DFT results

Task: estimate the r²SCAN ΔSCF on r²SCAN+rVV10 geometries result for a surface W atom (bonded to 10 W, and to 2 C of the adsorbate; 0.1 Å above the adsorbate-free surface's top heavy atom) beside intact adsorbed 1,3-dimethylimidazol-2-ylidene on clean W(110) (surface coverage 0.88 nm⁻²) (remark: its lab check passed, but had no case like this).
Answer: Fermi-referenced W 4f7/2 XPS binding energy calibrated to a single measured peak 31.28 eV, ΔBE(W 4f7/2) vs. the substrate peak -0.11 eV, W 4f7/2 initial-state shift vs. the substrate line 0.01 eV and final-state relaxation term in BE(W 4f7/2) − BE(substrate W 4f7/2) -0.12 eV

Q: What does RPBE ΔSCF on r²SCAN+rVV10 geometries give for a W atom (bonded to 6 C, and to 3 Ru of the surface) of intact adsorbed W(CO)6 on Ru(0001)-p(2×2)-O (θ = 1/4, hcp sites) (surface coverage 0.99 nm⁻²) (remark: its lab check passed, but had no case like this; its calibration, in a metal, may not carry over; at best metastable, as a reacted form is lower; less sure for a transition metal in a compound)?
A: The Fermi-referenced W 4f7/2 XPS binding energy calibrated to a single measured peak is 31.36 eV.

Q: What does r²SCAN ΔSCF give for a W atom (bonded to 2 O at 2.08 to 2.22 Å and 8 W at 2.67 to 3.26 Å; in the electrode's outer plane) in a stack of monoclinic HfO2(010) between W(110) electrodes (remark: atoms' shifts narrowly missed their lab check; one small model of the interface)?
A: The XPS binding energy of W 4f7/2 with respect to the Fermi level, calibrated to a single experimental line is 31.19 eV and the W 4f core-level shift relative to the mean binding energy inside the electrode is 0.16 eV.

Task: estimate the PBEsol ΔSCF on r²SCAN geometries result for a W atom (bonded to 2 O at 2.17 to 2.18 Å and 7 W at 2.75 to 3.25 Å; in the electrode's outer plane that the polarization points towards) in a stack of orthorhombic Hf0.5Zr0.5O2 sandwiched between W(001) electrodes (remark: atoms' shifts narrowly missed their lab check; one small model of the interface).
Answer: XPS binding energy of W 4f7/2 with respect to the Fermi level, calibrated to a single experimental line 31.27 eV, W 4f core-level shift relative to the mean binding energy inside the electrode 0.23 eV, initial-state component of the tungsten 4f chemical shift from the mean peak position inside the electrode 0.41 eV and final-state contribution to the W 4f core-level shift relative to the mean line inside the electrode -0.18 eV

Task: estimate the r²SCAN ΔSCF result for a W atom (bonded to 3 O at 2.17 to 2.25 Å and 8 W at 2.71 to 3.22 Å; in the electrode's outer plane) in a stack of W(110)/a-SiO2/W(110) MIM structure with 1.8 added oxygen atoms per nm² (remark: atoms' shifts narrowly missed their lab check; one small model of the interface; the stack has a lower, rebuilt form).
Answer: XPS binding energy of W 4f7/2 with respect to the Fermi level, calibrated to a single experimental line 31.71 eV and W 4f core-level shift relative to the mean binding energy inside the electrode 0.60 eV

Task: estimate the PBEsol ΔSCF on r²SCAN+rVV10 geometries result for a W atom (in Cl4W; bonded to 4 Cl, and to Ni and Al of the surface) of reacted WCl6 (split into Cl4W (on Al and Ni) and 2 × Cl (on Al and Ni)) on pristine NiAl (110) facet (surface coverage 1.08 nm⁻²) (remark: its lab check passed, but had no case like this; its calibration, in a metal, may not carry over; other products may be lower; less sure for a transition metal in a compound).
Answer: Fermi-referenced W 4f7/2 XPS binding energy calibrated to a single measured peak 31.92 eV

Task: estimate the r²SCAN ΔSCF on r²SCAN+rVV10 geometries result for a W atom (in F5W; bonded to 5 F, and to Co of the surface) of reacted WF6 (split into F5W (on Co and Si) and F (on Si)) on bare CoSi2(111), ending in a Si-Co-Si trilayer (coverage 0.91 per nm²) (remark: its lab check passed, but had no case like this; its calibration, in a metal, may not carry over; other products may be lower; less sure for a transition metal in a compound).
Answer: Fermi-referenced W 4f7/2 XPS binding energy calibrated to a single measured peak 33.77 eV

Task: estimate the RPBE ΔSCF on r²SCAN+rVV10 geometries result for a W atom (bonded to 6 F, and to N of the surface) of intact adsorbed WF6 on pristine TiN (100) facet (surface coverage 0.86 nm⁻²) (remark: its lab check passed, but had no case like this; its calibration, in a metal, may not carry over; less sure for a transition metal in a compound).
Answer: Fermi-referenced W 4f7/2 XPS binding energy calibrated to a single measured peak 33.70 eV